Simulation summary

r2SCAN+rVV10 gives HfZr2C3 in P-3m1 a volume per atom of 13 Å3/atom.